At the SevenNet-0 (machine-learned potential) level, AlCoNiCu (Pmmm, No. 47) (remark: doubtful: it relaxed to a cell whose proportions differ from the given one's by over 8%) shows a ΔEf of -0.26 eV per atom.